r2SCAN gives NiHgK2F6 (space group No. 225) a calculated density of 4.88 g/cm³, a formation energy with respect to competing phases of 28 meV/atom and an atomization energy per atom of 3.59 eV/atom.
AFQMC on cohesion (with the RPA's size correction) gives ZnCu2Cl4 (space group No. 121) an E_coh (AFQMC) of 3.01 eV/atom and a proportion of the cohesion energy arising from correlation effects of 36 %.
r2SCAN gives Fe3CuO6 (space group No. 5) a largest atomic magnetic moment of 3.70 μ_B, a saturation magnetization of 0.11 T and an energy advantage of parallel spin alignment over the best alternative arrangement of -226 meV per magnetic atom.
r2SCAN predicts that Be9Cu8Sc2 (space group No. 166) has a calculated density of 5.46 g/cm³, an atomization energy per atom of 4.05 eV/atom and a DOS(EF) of 0.398 per eV per atom.
r2SCAN predicts that CuOs2TaSc3 (space group No. 107) has a computed band gap of 0.0 eV.
r²SCAN+rVV10 gives PbF2 (space group No. 189) (gap: HSE06, wavelength: 589, thickness: 500) a computed EP at the smallest direct gap of 0.00 eV.
a study of an altermagnet's splitting in HSE06 (with r²SCAN+U's k-mesh correction) predicts that BaNiO2 (space group Ima2) (remark: from a coarse k-mesh) has a HSE06 mean altermagnetic band splitting of 0.031 eV.
r2SCAN gives BeZrB (space group No. 194) a compression modulus of 177 GPa.
r²SCAN+rVV10 gives GaSeBr (space group No. 31) a ΔEf of -0.8 eV/atom.
r2SCAN predicts that OsVP (space group No. 62) has a G-modulus of 132 GPa and a Young's modulus of elasticity of 333 GPa.
HSE06 predicts that KScW2O8 (space group P2/c) has a computed band gap of 4.7 eV.
r²SCAN+U predicts that A-site-ordered perovskite Fe4Cu3LuO12 has a calculated density of 6.52 g/cm³ and a formation energy with respect to competing phases of 55 meV/atom.